DFT results

## orthorhombic ordered In$_{0.75}$Al$_{0.25}$P$_{0.75}$As$_{0.25}$ (Pmm2, orthorhombic), neutral vacant Al site (Va$_{\mathrm{Al}}$), calculated in a cell of 32 atoms
HSE03 results
remark: doubtful: the moment doesn't fit the electron count, so bands are partly filled on this k-mesh
calculated widest gap near the Fermi level: 0.737 eV
calculated gap between filled and empty levels: 0.000 eV
net spin moment of the cell: 1.747 μB
largest spin moment on one atom: 0.280 μB